{"compound": "CrNi6Cu", "space_group": "P4/mmm", "method": "r2SCAN meta-GGA", "K_0 [GPa]": 196}
{"compound": "SrBi2O4", "space_group": "C2/m", "system": "Sn on Bi's site", "method": "the study of a defect (r²SCAN+rVV10, against HSE06's band edges)", "E_f(defect) at E_F = (E_V + E_C)/2 for the most favorable chemical potentials [eV]": 1.52}
{"compound": "Ag₃AsS₄", "space_group": "Pmn2₁, No. 31", "method": "r²SCAN+rVV10", "mass density [g/cc]": 5.02, "decomposition energy ΔE_d (compound minus competing phases) [meV/atom]": 10, "cohesive energy of the solid [eV/atom]": 3.24}
{"compound": "YMnAl (103)", "space_group": "Imma, No. 74", "method": "r2SCAN meta-GGA", "surface energy [J m-2]": 1.4}
{"compound": "Ga4SiO8", "space_group": "C2/m", "method": "QSGW with the vertex", "bandgap E_g (QSGW + vertex) [eV]": 6.51, "minimum direct band gap from QSGW with vertex corrections [eV]": 6.53}
{"compound": "In2TeS2", "space_group": "I41md", "method": "DD-r²SCANH with spin-orbit coupling", "calculated band gap [eV]": 2.9}
{"compound": "SrGeSe2", "space_group": "Pmc21", "method": "an optimally tuned hybrid (PBE-based)", "tuned fraction of short-range exact exchange [%]": 28.3, "Wannier function spread (tuning orbital) [Å²]": 2.65}
{"compound": "BaTeS₃ (011)", "space_group": "Pnma, No. 62", "method": "r²SCAN+rVV10", "remark": "about 0.7 eV more on a face of like energy", "CBM depth below vacuum (semi-local functional) [eV]": 2.85, "ionisation energy I at the semilocal level [eV]": 4.97}
{"compound": "La₂Rh₂In", "space_group": "C2/c, No. 15", "system": "compare: mixture", "method": "RPBE against the same mixture relaxed again", "E_RPBE(compound) − E_RPBE(competing-phase mixture) [meV/atom]": 22}
{"compound": "KHoW₂O₈", "space_group": "C2/c, No. 15", "method": "HSE06 hybrid DFT", "atomic volume [Å³ per atom]": 13}
{"compound": "Li₄Hf₃S₈", "space_group": "R3̄m, No. 166", "method": "r²SCAN+rVV10", "CBM effective mass [m₀]": 0.54}
{"compound": "ZrCu7Al5", "space_group": "Imm2", "method": "r2SCAN meta-GGA", "mean E_vac for a set of vacancies [eV]": 1.49}
{"compound": "NaGeN (0001)", "space_group": "P6₃mc, No. 186", "method": "r²SCAN+rVV10", "remark": "may be polar", "surface energy [J m-2]": 1.1}
{"compound": "TiSn₃O₈ (001)", "space_group": "Immm, No. 71", "method": "band alignment (HSE06, as a correction to r²SCAN+rVV10)", "HSE06 driving force for photocatalytic H₂ evolution at pH 7 [eV]": -0.69, "E(O₂/H₂O) − E_V (HSE06, pH 7) [eV]": 3.39, "min(HER margin, OER margin) at pH = 7 (HSE06, most stable surface) [eV]": -0.69}
{"compound": "CdGeO₃ ilmenite", "space_group": "R3̄, No. 148", "method": "r²SCAN+U", "calculated min. direct gap [eV]": 2.49, "calculated band gap with SOC [eV]": 2.31}
{"compound": "RbCuPdSe₅", "space_group": "P2₁/m, No. 11", "method": "DD-r²SCANH with spin-orbit coupling", "difference between the lowest direct and fundamental band gaps (E_dir − E_g) in DD-r2SCANH [eV]": 0.05}
{"compound": "Pd₁₄AgSb", "space_group": "P4/mmm, No. 123", "method": "BEEF-vdW", "E_form [eV/atom]": -0.1}
{"compound": "A15 Ta₃Au", "method": "r2SCAN meta-GGA", "shear modulus G [GPa]": 83, "E [GPa]": 220}
{"compound": "Nb3Te", "space_group": "Pm-3n", "method": "r2SCAN meta-GGA", "net spin moment [μB/atom]": 0.0}
{"compound": "GdBO3", "space_group": "C2/c", "method": "r2SCAN meta-GGA", "mass density [g/cc]": 6.34, "decomposition energy ΔE_d (compound minus competing phases) [meV/atom]": -76, "cohesive energy of the solid [eV/atom]": 7.06}
{"compound": "Mg₂GaPN₄", "space_group": "Pmn2₁, No. 31", "method": "r²SCANh", "atomic volume [Å³ per atom]": 11}
{"compound": "Ho₃Er₃MnBi₂", "space_group": "P6̄2m, No. 189", "method": "r2SCAN meta-GGA", "shear modulus G [GPa]": 34, "E [GPa]": 86}
{"compound": "TbBr", "space_group": "R3̄m, No. 166", "method": "r²SCAN+rVV10", "shear modulus G [GPa]": 17, "E [GPa]": 42}
{"compound": "Ta4NiAl", "space_group": "P4/nbm", "method": "r2SCAN meta-GGA", "atomic volume [Å³ per atom]": 16}